Calculated properties

When β-NaFeO2-type cadmium germanium nitride(010) surface (film thickness 13.7 Å) is calculated with r2SCAN, the theoretical smallest direct gap is 1.417 eV.

When a thin (100)-oriented layer of Nb₄SiBi₂ (around 10 Å in thickness, indices relative to the ordered structure's axes, outermost Nb exchanged for Ti) is calculated with HSE03, the theoretical band gap is 0.00 eV.